First-principles data

Compound, Symmetry, Functional, Remark, Highest zone-center phonon [cm⁻¹]
tetragonal GaRu2U2, P4/mbm, DFT (PBEsol), without LO-TO splitting, 182